HSE06+D3 predicts that C8O4Te2 in No. 58 (remark: without LO-TO splitting) has a maximum zone-center phonon frequency (no LO-TO splitting) of 1903 cm-1.
PET-OMat-S (machine-learned potential) gives Pd2CuIn2 in No. 139 (remark: without LO-TO splitting) a maximum zone-center phonon frequency (no LO-TO splitting) of 156 cm-1.
GGA-PBEsol predicts that Rh8Ag in No. 139 (remark: without LO-TO splitting) has a maximum zone-center phonon frequency (no LO-TO splitting) of 241 cm-1.
r2SCAN meta-GGA gives AlGa in No. 63 (remark: without LO-TO splitting) a maximum zone-center phonon frequency (no LO-TO splitting) of 270 cm-1.